Computed values

Formula & Space group & Case & Method & Remark & Substitution energy [eV] \\
\hline
CsRbMgSn & #38 & substitutional As impurity at the Sn site (site 1 of 2), 1 in every 8 substituted & HSE06 hybrid DFT & doubtful: it includes the strain energy of another functional's geometry & -0.76 \\